Formula, System, Functional, Remark, Quadrupole coupling C_Q of ¹⁷O [MHz]
a-InGaZnO (In:Ga:Zn = 1:2:1), "O atom (bonded to 2 In and 1 Ga; 3.60 Å from the defect) at an O vacancy holding one H (charge -1; as H on metal; the missing O was bonded to 2 In and 1 Ga; nearest metals Zn at 1.6 Å, Ga at 1.7 Å, In at 2.3 Å, In at 2.5 Å and In at 3.7 Å)", HSE06 on r2SCAN geometries, "such values missed their lab check; a learned potential made the glass; metals trap two of the electrons, and in HSE06 such forms are almost never as stable as charge +1", 5.67
amorphous In-Ga oxide (In:Ga = 2:1), "O atom (bonded to 3 In and 1 Ga; 3.94 Å from the defect) at an O vacancy with one H 2.6 Å away (charge -1; as H on metal; the missing O was bonded to 2 In and 1 Ga; the metals nearest to the vacant site are In at 1.4 Å, In at 1.9 Å, Ga at 2.2 Å, In at 3.4 Å and In at 3.4 Å)", HSE06 on r2SCAN geometries, "such values missed their lab check; a learned potential made the glass; metals trap two of the electrons, and in HSE06 such forms are almost never as stable as charge +1", -2.06